{"compound": "the gas-phase dissociative electron attachment e⁻ + ZrCl2(NEt2) → ZrCl(NEt2) + Cl⁻", "method": "r2SCAN-D4//ωB97X-D3(BJ)", "remark": "not checked against measurements; a ground state's spin is unsure", "thermochemical threshold energy at 0 K [eV]": 1.81}
{"compound": "pair of neutral Pt and Bi atoms in vacuum", "system": "collision: head-on, energy: CM frame, electronic state: lowest found", "method": "scalar-relativistic r2SCAN", "remark": "not checked against measurements", "distance of closest approach (at 300 eV) [Å]": 1.063, "distance of closest approach (at 1000 eV) [Å]": 0.807, "distance of closest approach (at 3000 eV) [Å]": 0.605}
{"compound": "Ta adatom on CsCl-type NiAl(110), one per surface cell", "system": "A = 93 Å² per surface cell", "method": "r2SCAN", "mean Al-Ta bond length between added atoms and the substrate [Å]": 2.63, "mean Ni-Ta bond length between added atoms and the substrate [Å]": 2.30}
{"compound": "the gas-phase addition MoO2Br2 + Si2H6 → MoO(SiH3O)(SiH3)Br2", "method": "ωB97X-D3(BJ)", "Hirshfeld charge on the Mo in the product [e]": 0.72, "Hirshfeld charge on the Si at the reaction site in the product [e]": 0.38}
{"compound": "hexagonal GaN", "system": "V_Ga-V_N, charge +2, spin 1, about Cs symmetry, nucleus: Ga with 4 N at 1.93 to 1.95 Å, 1.93 Å from the atom with the most spin, mean of 2 alike", "method": "HSE06", "remark": "the isotropic part lacks core polarization", "principal ⁶⁹Ga hyperfine value (smallest in size) [MHz]": -48.7, "principal ⁶⁹Ga hyperfine value (middle in size) [MHz]": -49.7, "principal ⁶⁹Ga hyperfine value (largest in size) [MHz]": -50.0}
{"compound": "low-density a-InGaZnO4 (ρ = 5.24 g/cm³)", "system": "O atom (neighbours Ga at 1.84 Å (which has 4 O), In at 2.11 Å (5 O), In at 2.12 Å (4 O); 2.98 Å from the defect) at an O vacancy (charge +2; the missing O was bonded to 2 In and 2 Zn; nearest metals Zn at 2.3 Å, In at 2.5 Å, Zn at 3.1 Å, Ga at 3.3 Å and In at 3.3 Å), broadening = 1 eV, energy calibrated to expt. ZnO peak", "method": "r2SCAN with a full core hole", "remark": "not checked against measurements; a learned potential made the glass", "peak cross-section of the O K-edge absorption (1st of 2 peaks) [Mb]": 0.86, "peak cross-section of the O K-edge absorption (2nd of 2 peaks) [Mb]": 1.10}
{"compound": "amorphous In-Ga-O with In:Ga = 1:1", "system": "O atom (bonded to 2 In and 1 Ga; 3.00 Å from the defect) at interstitial H (charge -1; as a hydroxyl; nearest metals Ga at 2.5 Å, Ga at 2.5 Å, Ga at 2.5 Å, In at 2.5 Å and Ga at 3.1 Å)", "method": "HSE06 on r2SCAN geometries", "remark": "such values missed their lab check; a learned potential made the glass; metals trap two of the electrons, and in HSE06 such forms are almost never as stable as charge +1; includes a lasting rearrangement of the glass", "quadrupole coupling C_Q of ¹⁷O [MHz]": 4.71}
{"compound": "amorphous mixed oxide of indium, gallium and zinc in the atomic proportions 1:1:2", "system": "Ga atom (bonded to 4 O; 3.71 Å from the defect) at interstitial H (charge -1; as H on metal; nearest metals Zn at 1.5 Å, In at 2.0 Å, In at 3.3 Å, Zn at 3.6 Å and In at 3.7 Å)", "method": "r2SCAN", "remark": "such values missed their lab check; a learned potential made the glass; usually not the lowest form at this charge; includes a lasting rearrangement of the glass", "quadrupole coupling C_Q of ⁷¹Ga [MHz]": 11.8, "field-gradient asymmetry η": 0.83}
{"compound": "single Au adatom at an A-type step on Au(111)", "method": "transition-state theory on r2SCAN+rVV10", "remark": "this method missed its lab check on barriers; only a scale, as the barrier is under 3 kT", "rate per path of hopping on the terrace (250 °C) [s⁻¹]": 6.4e+10, "rate per path of hopping on the terrace (400 °C) [s⁻¹]": 1.2e+11}
{"compound": "intermediate of the Si(OH)2F-OSi(OH)3 + F⁻ reaction (Si–O cleavage, aqueous, SiO2 cluster model)", "system": "3 further explicit waters, etchant at 1 mol/L, associative path; at this point: adduct", "method": "B3LYP-D4/C-PCM", "Si-O distance (bond to the leaving group) [Å]": 1.650}
{"compound": "surface reaction SiF4* → SiF3* + F* on the Si-terminated PtSi(011) surface (axes b < a < c)", "method": "RPBE//rev-vdW-DF2", "remark": "the reactant is unbound in this method, so this means little", "activation barrier from the adsorbed reactant [eV]": 1.05}
{"compound": "W(110) slab, initially bare, with O surface coverage of 3.5 atoms per square nanometre", "system": "0.85 nm² surface cell", "method": "r2SCAN+rVV10", "remark": "from a provisional projection", "mean O-W ICOHP (added O bonded to 3 W) [eV]": -4.15, "mean O-W bond order ICOBI (added O bonded to 3 W)": 0.51}
{"compound": "(001)-oriented monoclinic HfO2 on amorphous SiO2", "system": "O atom (bonded to 1 Si at 1.65 Å and 2 Hf at 2.09 to 2.12 Å; 2.4 Å from the defect's centre; 0.2 Å into the monoclinic HfO2 from the interface) at an O vacancy (charge 0; 2.6 Å into the monoclinic HfO2 from the interface) in a stack", "method": "PBEsol ΔSCF on HSE06 geometries", "remark": "atoms' shifts narrowly missed their lab check; one small model of the interface", "core-level O 1s binding-energy shift (relative to the same atom without the defect) [eV]": 0.09, "initial-state part of the O 1s shift (relative to the same atom without the defect) [eV]": 0.26, "final-state (screening) part of the O 1s shift (relative to the same atom without the defect) [eV]": -0.17}
{"compound": "dried amorphous SiO2, with strained, exposed Si and 1.4 free OH per nm²", "system": "O atom (in C7H5CoO2; bonded to C; accepting an H bond from O) of reacted CoCp(CO)2 (inserted into a surface Si-O bond), coverage 0.69 per nm²", "method": "PBEsol ΔSCF on r2SCAN+rVV10 geometries", "remark": "not checked against measurements; one small patch, and a learned potential made the glass; the surface is metastable, as it has a lower form; other products may be lower", "core-level O 1s binding-energy shift (relative to O bonded to C in gaseous CoCp(CO)2) [eV]": 0.39}
{"compound": "CH2NH2* dissociation into CH2* + NH2* on the silicon-terminated (210) surface of TiSi (b < c < a setting)", "method": "optB88-vdW//rev-vdW-DF2", "remark": "the same calculation in rev-vdW-DF2 missed its lab check", "activation barrier from the adsorbed reactant [eV]": 0.98}
{"compound": "bare NiSi(010), in the setting Pnma, whose b is the shortest axis", "system": "Co atom (bonded to 4 C, and to 2 Si and 2 Ni of the surface) of intact adsorbed CoCp(CO)2, coverage 0.89 per nm²", "method": "r2SCAN ΔSCF on r2SCAN+rVV10 geometries", "remark": "its lab check passed, but had no case like this; the thin slab distorts; the surface is metastable, as it has a lower form; partly dissociated, with a bond stretched by over 18%; its calibration, in a metal, may not carry over; a bond of the surface opens; less sure for a transition metal in a compound", "core-level Co 2p3/2 binding energy (from the Fermi level, calibrated to one measured line) [eV]": 778.81}